We ran a learned potential (on structures that it relaxed and DFT didn't) on BaHf4S8 [R3m] (ion: Ba, by: interstitial, directions: 1) and found that its Ba interstitial migration barrier (MLIP) is 0.38 eV.